GeTcO$_{4}$ (space group P2/c) by r2SCAN -> crystallographic density D$_{x}$ 6.46 g/cc, decomposition energy (negative if stable) 43 meV atom⁻¹, cohesive energy E$_{c}$ 5.26 eV per atom